Calculated properties

A substitutional Hf impurity at the Si site adjacent to the O self-interstitial in alpha-quartz SiO2 (P3221) (charge 0, atom: Hf with 5 O at 1.92 to 2.14 Å, part of the defect) was studied in HSE06 ΔSCF on r2SCAN geometries (remark: such values missed their lab check, which had only other elements; the frozen core may make Hf's shifts 10 to 20% too large), where its Hf 4f core-level binding energy shift relative to substitutional Hf on the Si site in charge state 0 equals 0.17 eV.
Within r2SCAN+rVV10, a Ga dangling bond back-bonded to three N atoms near the interface of SiO2 on the polar faces of GaN (0.7 Å into the GaN from interface 1, the Ga face, (0001), of GaN against SiO2, total charge 0, reaction: Ga-H + HF → Ga-F + H2) (remark: one path at one site in one model; the H2 is bound to the site; an end point may not be fully relaxed; not checked against measurements) is found to have an initial-state energy relative to the isolated neutral passivated site and gas-phase HF of -0.38 eV and a reaction energy ΔE_r with non-interacting reactants and non-interacting products of -0.75 eV.
Ir_2/GaN(10-10) (clean surface) (putative global minimum, unreacted with the surface) was studied in rev-vdW-DF2 (remark: the same calculation in r2SCAN+rVV10 missed its lab check), where its cluster binding energy per atom vs. separated adatoms on the surface (positive = bound) equals 1.09 eV, its binding energy of one atom to the rest of the adsorbed cluster, relative to an isolated adatom (positive if bound) equals 2.17 eV, its excess energy per atom relative to the bulk metal equals 2.66 eV and its cluster binding energy per atom with respect to atoms in vacuum (> 0 if bound) equals 5.05 eV.
Within HSE06+rVV10 on r2SCAN+rVV10 geometries, one Sn atom on free-standing monolayer 1H-WS2 with one W vacancy (remark: not checked against measurements; a trap on the path costs more to leave; leaving the opening costs more) is found to have an E_b for penetration through the sheet, from the landing site of 0.90 eV.
Within r2SCAN + SOC + Boltzmann transport with a constant mean free path, hexagonal ZrCo6Ge6 (P6/mmm) (r2SCAN-relaxed structure) (remark: not checked against measurements) is found to have a transverse orbital magnetoresistance Δρ/ρ at Bλ = 100 T nm (averaged over three axes) of 1.7 %, a transverse orbital magnetoresistance Δρ/ρ at Bλ = 1000 T nm (averaged over three axes) of 41 %, an orbital Δρ/ρ (B ∥ I, three-axis average, Bℓ = 100 T nm) of 0.57 % and an orbital Δρ/ρ (B ∥ I, three-axis average, Bℓ = 1000 T nm) of 14 %.
Al substituting for Cu at the coincidence interface of Al-terminated θ-CuAl2(001) with Ti(0001) (one antisite per 1.08 nm² of interface, 3:15 surface-cell match, rotation angle 15°, Ti under 0.1% and -3.6% in-plane strain) was studied in r²SCAN (remark: not checked against measurements; an idealized interface, with no sites tried inside the Ti; the partner has distorted; the host has moments that may be an artifact; the interface was relaxed in a higher electronic state; the conductor would break within itself first), where its ΔE_seg^s, bulk CuAl2 substitutional site → CuAl2 fracture surface, antisite atom (negative if segregation is favored) equals -0.33 eV.
Within DD-PBE0, Cl on O's site in amorphous In-Ga oxide (In:Ga = 2:1) (at an O site originally bonded to In at 2.08 Å, In at 2.14 Å, In at 2.15 Å, In at 2.40 Å) (remark: a learned potential made the glass; not checked against measurements; one site in one model; includes a lasting rearrangement of the glass) is found to have a transition level ε(+1/−1) measured down from the CBM of -0.47 eV.
wurtzite-structure ZnO with 33.3% of its cation sites occupied by Mg ((0001) film, 0% biaxial strain, one Zn32Mg16O48 SQS) was studied in GGA-PBEsol (remark: the same calculation in r2SCAN+rVV10 missed its lab check), where its ε∞ (E ⊥ c) equals 4.10 and its ε_∞,∥ equals 4.19.
Within PBE0-D3(BJ), the gas-phase reaction SiH2Me2 + H2O → SiH2Me(OH) + CH4 is found to have an imaginary frequency of the transition state (absolute value) of 1333 cm^-1, a d(O-H) of the breaking bond in the transition state of 1.203 Å, a d(Si-C) of the breaking bond in the transition state of 2.213 Å, a r‡(C···H), forming of 1.392 Å and a r‡(Si···O), forming of 1.917 Å.
gaseous TaO2(OH) (name: hydroxodioxotantalum) was studied in ωB97M-V//ωB97X-D3(BJ), where its contribution of oxygen 2p atomic orbitals to the molecular orbital that loses an electron on vertical ionization equals 98 % and its root-mean-square radius of the orbital emptied on vertical ionisation equals 1.6 Å.
Within DD-RSH-CAM, a substitutional Ca impurity at the In site in monoclinic InAl7N8 (Cm) (ordered alloy) (remark: a lower state may be missing; this method missed its lab check on levels) is found to have a ZPL of the conduction-band-to-defect transition (initial charge state 0) of 3.45 eV, a lattice reorganization energy λ (e⁻ capture, initial q = 0) of 0.84 eV, a ⟨ħω⟩ (e⁻ capture, initial q = 0) of 71 meV, a Huang–Rhys factor S (lower bound, electron capture, q = 0) of 11.8, a classical barrier for electron capture by multiphonon emission at a center of charge 0 of 2.05 eV and a PL peak position for radiative electron capture by the 0 charge state of 2.62 eV.
the N_O defect in a-Ga-Zn-O (Ga/Zn = 1/1) (oxygen position formerly bound to one gallium (1.83 Å) and three zinc atoms (1.97, 2.07, 2.31 Å)) was studied in DD-PBE0 (remark: a learned potential made the glass; not checked against measurements, and a related check on crystals missed; a single hole may be bound too weakly; one site in one model), where its donor ionization energy (+1/0) equals 2.01 eV, its transition level ε(0/−1) measured down from the CBM equals 1.68 eV, its transition level ε(+1/0) measured from the VBM equals 2.10 eV and its acceptor ionization energy (0/−1) equals 2.43 eV.
Cl diffusion away from the bulk at the Al-terminated RuAl(100) surface (1.4 Cl atoms/nm², from the most stable subsurface site within 2.15 Å of the surface to the most stable surface site) was studied in BEEF-vdW on rescaled rev-vdW-DF2 geometries (remark: not checked against measurements; a host atom moved far off its site; a lower route may have been missed; the saddle leads to a state with a displaced host atom), where its overall energy barrier without zero-point correction equals 0.70 eV.
Within r2SCAN+rVV10, a shorted capacitor of tetragonal (P4mm) PbTiO3 (001) between Rh-ended RhAl(001) electrodes (16 cation planes thick, ending in TiO2 below and PbO above, CsCl-type RhAl strained to fit the film, abrupt single-domain model, polarized away from the top interface, at the interface that the polarization points away from) (remark: not checked against measurements; the electrode is strained by up to 7.8%) is found to have a d_int (last cation plane of the film to first plane of the electrode) of 2.54 Å, a buckling of the first electrode layer of 0.19 Å, a Q_Bader/A of the electrode's nearer half of 1.39 e/nm², a mean QTAIM charge of the outermost O atoms in the film of -1.14 e and a max. height of film O above the film's terminating cation layer of 0.44 Å.
the gas-phase ion-pair dissociation e⁻ + (SiCl3)2O → SiCl3OSiCl2⁺ (rearranged) + Cl⁻ + e⁻ (parent molecule: hexachlorodisiloxane) was studied in r2SCAN-D4//ωB97X-D3(BJ) (remark: not checked against measurements), where its 0 K thermochemical threshold energy equals 8.35 eV.
substitutional F at the O site in a-InGaZnO with In:Ga:Zn = 3:1:2 (O site, first shell in the undefected cell: 2 Zn at 1.96, 2.05 Å + 2 In at 2.11, 2.31 Å) was studied in HSE06 (relaxed in HSE06) (remark: a learned potential made the glass; not checked against measurements; one site in one model), where its transition level ε(+1/−1) measured down from the CBM equals -0.90 eV.
Within optB88-vdW//rev-vdW-DF2, the CH3C(CH3)NC(CH3)(O)O* fragmentation step giving CH3C(CH3)N* + CH3C(O)O* on an Cu(111) slab (remark: the same calculation in rev-vdW-DF2 missed its lab check) is found to have an intrinsic activation energy of the surface step, from the adsorbed reactant of 0.23 eV.
Within r2SCAN+rVV10, the reaction Si-C + NH3 → Si-NH2 + H-C of one molecule with one Si-C bond in amorphous SiOC (9 at.% C, no H, modeled as Si42C10O64) (at one 1.89 Å bond picked as typical, with the attacked Si bonded to 3 O and 1 C, and the leaving C to 4 Si at angles of 107°, 114° and 117° to the bond, with the molecule beside it, before it reacts) (remark: the glass is a bond-switching model; other bonds change too) is found to have a Bader atomic charge Q of the attacked silicon centre of 3.14 e, a partial charge (Bader) on the leaving C of -2.72 e, a net Bader charge on the reacting molecule's N of -1.39 e and a q_Bader(transferred H) of 0.50 e.
P at an interstitial site in the Σ9(114)[1-10] symmetric tilt grain boundary of bcc W (phosphorus at an areal density of one atom per 0.21 nm² of interface, tensile loading normal to the interface at 0 K, no transverse strain allowed, 34-site bicrystal with a minimum width of 4.5 Å and interfaces 13 Å apart) was studied in r²SCAN (remark: not checked against measurements), where its relative change in ideal tensile strength σ_max from the clean-boundary value equals -15.5 %.
the reaction MoI4(g) + 3 SiH3CH3(g) → MoSi2(s) + SiI4(g) + 9/2 H2(g) + 3 CH3(g) was studied in CCSD(T) with measured sublimation enthalpies and rev-vdW-DF2's formation energy of the solid, where its change in enthalpy on reaction, ΔH, at 298 K equals 1.77 eV.
A Ti atom (bonded to 1 O at 2.00 Å and 5 N at 2.08 to 2.28 Å; in the electrode's outer plane) in a stack of TiN(001)/a-SiO2/TiN(001) stack with 1.7 extra O atoms per nm² was studied in r²SCAN (remark: one small model of the interface), where its Bader atomic charge Q_B(Ti) in the electronic ground state equals 2.02 e.
[Zn(HO2)(H2O)5]⁺(aq) (octahedral, singlet, ligand bound by 1 O, protonated at O; ligand, in any protonation state: peroxide) was studied in B3LYP-D4/C-PCM with no outer waters, where its r(Zn–O_lig) equals 2.010 Å, its shortest Zn–O(water) distance equals 2.140 Å and its Zn–H2O bond length (max) equals 2.181 Å.
Within PBEsol + Boltzmann transport with a constant mean free path, face-centered cubic Au (r2SCAN-relaxed structure) (remark: the same calculation in r2SCAN missed its lab check) is found to have an ordinary Hall coefficient for ω_cτ ≪ 1 at 295 K (R_H < 0 for electrons) of -0.657 ×10⁻¹⁰ m³/C.
Within r2SCAN on r2SCAN+rVV10 geometries, a C atom (bonded to 3 H and Si; one of 3 alike) of intact adsorbed SiHMe3 on bare NiAl (110) substrate (surface coverage 1.08 nm⁻²) is found to have a Bader effective charge of carbon in the ground state of -0.78 e.